Computed values

| Compound | Symmetry | Case | Method | Remark | Result |
|---|---|---|---|---|---|
| monoclinic TlNbOBr4 | C2, #5 | electrons as charge carriers | HSE06 + spin-orbit coupling | - | Seebeck coefficient at 600 K (doping 1e+18 per cm³) -637 μV/K; Seebeck coefficient at 600 K (doping 1e+19 per cm³) -439 μV/K; Seebeck coefficient at 600 K (doping 1e+20 per cm³) -241 μV/K; Seebeck coefficient at 600 K (doping 1e+21 per cm³) -59 μV/K |
| ZrPtSi | Pnma | holes | r²SCAN + spin-orbit coupling | The undoped crystal's own electrons and holes change the coefficient by 10 μV/K or more up to 10²¹ per cm³ at 300 K, up to 10²¹ at 600 K and up to 10²¹ at 900 K, and the second set's often at heavier doping and lower temperature too. Those values, of which some even have their sign reversed, hang on the overlap, and on giving electrons and holes the same relaxation time. HSE06 gives these bands no gap | Seebeck coefficient at 600 K (doping 1e+18 per cm³) -12 μV/K; Seebeck coefficient at 600 K (doping 1e+19 per cm³) -11 μV/K; Seebeck coefficient at 600 K (doping 1e+20 per cm³) 0 μV/K; Seebeck coefficient at 600 K (doping 1e+21 per cm³) 59 μV/K |
| Sr2ZnS3 | Pnma | electrons | r²SCAN + spin-orbit coupling | - | Seebeck coefficient at 600 K (doping 1e+18 per cm³) -508 μV/K; Seebeck coefficient at 600 K (doping 1e+19 per cm³) -312 μV/K; Seebeck coefficient at 600 K (doping 1e+20 per cm³) -139 μV/K |
| orthorhombic CaLu2O4 | Pnma, #62 | free holes | r²SCAN + spin-orbit coupling | - | Seebeck coefficient at 600 K (doping 1e+18 per cm³) 752 μV/K; Seebeck coefficient at 600 K (doping 1e+19 per cm³) 554 μV/K; Seebeck coefficient at 600 K (doping 1e+20 per cm³) 358 μV/K; Seebeck coefficient at 600 K (doping 1e+21 per cm³) 175 μV/K |